## bare Ge(100) slab with p(2×2) dimer buckling, surface Ge atom (bonded to 3 Ge, and to C of the adsorbate; 0.4 Å below the adsorbate-free surface's top heavy atom) beside reacted GaEt3 (split into C4H10Ga (on Ge) and C2H5 (on Ge)), 0.78 nm⁻² coverage
r2SCAN ΔSCF on r2SCAN+rVV10 geometries results
remark: its lab check passed, but had no case like this; a 3p hole stands in for the 3d one; other products may be lower
core-level Ge 3d5/2 binding energy (from the vacuum level of the adsorbate-free surface, calibrated to one measured line): 33.78 eV
core-level Ge 3d5/2 binding-energy shift (relative to the substrate's own line): -0.02 eV
initial-state part of the Ge 3d5/2 shift (relative to the substrate's own line): -0.15 eV
final-state (screening) part of the Ge 3d5/2 shift (relative to the substrate's own line): 0.13 eV